Simulation summary

orthorhombic AgGaS2(010), top layer S, then AgGa, from the bulk band edges / HSE / ionisation energy 6.62 eV
SrBr2·H2O(101) in Pnma, orthorhombic, top layer H, then Br, O and H, from the bulk band edges / HSE / ionisation energy 6.57 eV
C10H12MnN2O6(100) in C2/c, monoclinic, top layer half a layer of H, then H, from the bulk band edges / HSE / ionisation energy 5.39 eV
Ag4P2S7 in C2/c, (11-1) surface, ending in Ag over S, from the bulk band edges / HSE / ionisation energy 5.98 eV
CoSF(001) in P2/m, monoclinic, top layer half a layer of F, then half a layer of Co, half a layer of F and S, from the bulk band edges / HSE / ionisation energy 6.61 eV
antiperovskite Ca3SnO(210) in Pm-3m, cubic, top layer Ca2O, then CaSn, from the bulk band edges / r²SCAN / ionisation energy 2.43 eV
C18H10N4O4Zn(01-1) in P-1, triclinic, top layer H (out of OH), then H (out of ZnCH), C, C, H, half a layer of C, N, ZnC (out of ZnCH), C, O (out of OH) and N, from the bulk band edges / r²SCAN+rVV10 / ionisation energy 5.81 eV
Cu5O2(PO4)2(001) in P-1, triclinic, top layer 2 O, then Cu, from the bulk band edges / HSE / ionisation energy 8.00 eV